Calculations on monoclinic (P21/c) Hf0.5Zr0.5O2 with Fe on 18.8% of the cation sites and compensating vacancies on 4.69% of the O sites (stress-free, one quasi-random Hf13Zr13Fe6O61 cell) with hybrid DFT (HSE06) (remark: not checked against measurements; an electronic state is unsure) yield a shortest edge length of the pseudo-cubic unit cell of 5.130 Å, an intermediate pseudocubic lattice parameter of 5.132 Å and a longest cell edge in the pseudocubic setting of 5.294 Å.

Calculations on HfO$_{2}$ in the antipolar Pbca phase with Si substituting on 6.25% of cation sites and uncompensated V_O on 1.56% of O sites (zero external stress, random alloy modelled by one Hf$_{30}$Si$_{2}$O$_{63}$ SQS) with r²SCAN+rVV10 (remark: not checked against measurements) yield a shortest edge length of the pseudo-cubic unit cell of 4.980 Å, an intermediate pseudocubic lattice parameter of 5.053 Å and a longest cell edge in the pseudocubic setting of 5.199 Å.

With DFT-PBEsol, we obtain for antipolar Pbca-HfO$_{2}$ with 6.25% of the host cations replaced by yttrium and 1.56% of the oxygen sites left vacant to compensate (zero external stress, random alloy modelled by one Hf$_{30}$Y$_{2}$O$_{63}$ SQS) a shortest edge length of the pseudo-cubic unit cell of 5.023 Å, an intermediate pseudocubic lattice parameter of 5.066 Å and a longest cell edge in the pseudocubic setting of 5.231 Å.

Calculations on monoclinic Hf$_{0.5}$Zr$_{0.5}$O$_{2}$, space group P21/c (on a (101) polar-phase template at -3% epitaxial strain, in its own energetically favored orientation, one Hf$_{16}$Zr$_{16}$O$_{64}$ quasirandom configuration) with DFT-PBEsol (remark: not checked against measurements; the monoclinic phase is strongly distorted) yield a shortest edge length of the pseudo-cubic unit cell of 4.883 Å, an intermediate pseudocubic lattice parameter of 5.210 Å and a longest cell edge in the pseudocubic setting of 5.466 Å.

With DFT (LDA), we obtain for tetragonal (P42/nmc) HfO$_{2}$:Ba with Ba at a cation-site fraction of 3.12% and compensating V_O at an O-site fraction of 1.56% (zero external stress, random alloy modelled by one Hf$_{31}$BaO$_{63}$ SQS) (remark: not checked against measurements; the tetragonal cell is distorted, and is tetragonal only on average) a shortest edge length of the pseudo-cubic unit cell of 5.044 Å, an intermediate pseudocubic lattice parameter of 5.054 Å and a longest cell edge in the pseudocubic setting of 5.078 Å.

With r²SCAN+rVV10, we obtain for antipolar ZrO$_{2}$ (orthorhombic, Pbca, No. 61) with cation-site occupancies of 6.25% Al and 6.25% Ga and a compensating O-site vacancy fraction of 3.12% (zero external stress, random alloy modelled by one Zr$_{28}$Al$_{2}$Ga$_{2}$O$_{62}$ SQS) (remark: not checked against measurements) a shortest edge length of the pseudo-cubic unit cell of 5.032 Å, an intermediate pseudocubic lattice parameter of 5.060 Å and a longest cell edge in the pseudocubic setting of 5.189 Å.

With DFT-PBEsol, we obtain for ZrO$_{2}$:Ce (P21/c monoclinic, Ce on 6.25% of cation sites) with the dopants filling neighbouring cation layers in turn, the layers normal to the b axis of the polar phase (unstrained Zr$_{30}$Ce$_{2}$O$_{64}$ supercell) a shortest edge length of the pseudo-cubic unit cell of 5.157 Å, an intermediate pseudocubic lattice parameter of 5.229 Å and a longest cell edge in the pseudocubic setting of 5.315 Å.

Calculations on P21/c HfO$_{2}$ with 6.25% of the cations replaced by Al and 6.25% by P (zero external stress, random alloy modelled by one Hf$_{28}$Al$_{2}$P$_{2}$O$_{64}$ SQS) with r²SCAN+rVV10 (remark: not checked against measurements) yield a shortest edge length of the pseudo-cubic unit cell of 5.103 Å, an intermediate pseudocubic lattice parameter of 5.132 Å and a longest cell edge in the pseudocubic setting of 5.306 Å.

Calculations on ZrO$_{2}$:Ce (6.25 cat%) in the monoclinic P21/c phase (zero external stress, random alloy modelled by one Zr$_{30}$Ce$_{2}$O$_{64}$ SQS) with DFT-PBEsol yield a shortest edge length of the pseudo-cubic unit cell of 5.158 Å, an intermediate pseudocubic lattice parameter of 5.227 Å and a longest cell edge in the pseudocubic setting of 5.323 Å.

With DFT-PBEsol, we obtain for antipolar orthorhombic (Pbca) Hf0.5Zr0.5O2 with Si on 6.25% of the cation sites (clamped to the polar phase's (111) plane at -1% biaxial strain, in its own lowest orientation, one quasi-random Hf15Zr15Si2O64 cell) (remark: not checked against measurements) a shortest edge length of the pseudo-cubic unit cell of 4.987 Å, an intermediate pseudocubic lattice parameter of 5.030 Å and a longest cell edge in the pseudocubic setting of 5.198 Å.

Calculations on antipolar orthorhombic (Pbca) ZrO2 with Y on 6.25% of the cation sites and compensating vacancies on 1.56% of the O sites (stress-free, one quasi-random Zr30Y2O63 cell) with DFT-PBEsol yield a shortest edge length of the pseudo-cubic unit cell of 5.039 Å, an intermediate pseudocubic lattice parameter of 5.100 Å and a longest cell edge in the pseudocubic setting of 5.258 Å.

With DFT (r2SCAN), we obtain for vacancy-compensated Er-doped HfO$_{2}$ (monoclinic, P21/c) with 6.25% Er on cation sites and 1.56% vacancies on O sites (on a (001) polar-phase template at 0% epitaxial strain, in its own energetically favored orientation, one Hf$_{30}$Er$_{2}$O$_{63}$ quasirandom configuration) (remark: not checked against measurements) a shortest edge length of the pseudo-cubic unit cell of 5.044 Å, an intermediate pseudocubic lattice parameter of 5.260 Å and a longest cell edge in the pseudocubic setting of 5.304 Å.

With hybrid DFT (HSE06), we obtain for vacancy-compensated Mg-doped ZrO$_{2}$ (monoclinic, P21/c) with 3.12% Mg on cation sites and 1.56% vacancies on O sites (zero external stress, random alloy modelled by one Zr$_{31}$MgO$_{63}$ SQS) (remark: not checked against measurements) a shortest edge length of the pseudo-cubic unit cell of 5.153 Å, an intermediate pseudocubic lattice parameter of 5.186 Å and a longest cell edge in the pseudocubic setting of 5.320 Å.

With DFT (r2SCAN), we obtain for antipolar orthorhombic (Pbca) ZrO2 with Y on 6.25% of the cation sites and compensating vacancies on 1.56% of the O sites, with the dopants filling adjacent cation planes in turn, normal to the polar phase's c axis (unstrained Zr$_{30}$Y$_{2}$O$_{63}$ supercell) a shortest edge length of the pseudo-cubic unit cell of 5.063 Å, an intermediate pseudocubic lattice parameter of 5.125 Å and a longest cell edge in the pseudocubic setting of 5.277 Å.

Calculations on monoclinic (P21/c) Hf0.5Zr0.5O2 with Gd on 6.25% of the cation sites and compensating vacancies on 1.56% of the O sites (clamped to the polar phase's (001) plane at +3% biaxial strain, in its own lowest orientation, one quasi-random Hf15Zr15Gd2O63 cell) with DFT (r2SCAN) (remark: not checked against measurements) yield a shortest edge length of the pseudo-cubic unit cell of 5.142 Å, an intermediate pseudocubic lattice parameter of 5.222 Å and a longest cell edge in the pseudocubic setting of 5.443 Å.

Calculations on monoclinic (P21/c) HfO$_{2}$ with Nb on 6.25% of cation sites and N on 3.12% of anion sites (zero external stress, random alloy modelled by one Hf$_{30}$Nb$_{2}$O$_{62}$N$_{2}$ SQS) with hybrid DFT (HSE06) (remark: not checked against measurements) yield a shortest edge length of the pseudo-cubic unit cell of 5.116 Å, an intermediate pseudocubic lattice parameter of 5.163 Å and a longest cell edge in the pseudocubic setting of 5.302 Å.